[PBEsol] Pt₂GeSi (space group Pmc2₁), under +1% of biaxial strain in the (001) plane (on the ordered crystal's own axes): cell parameter a = 3.688 Å, cell length b = 6.091 Å, cell parameter along the c axis = 5.609 Å
[r2SCAN] In₆PAs₅ (space group P3m1), Sb_As defect (site 2 of 5), 1 in 20: cell parameter a = 4.310 Å, cell parameter along the c axis = 21.09 Å, mean dopant-site bond length (CN = 4) = 2.763 Å, change in cell volume per atom = 0.932 %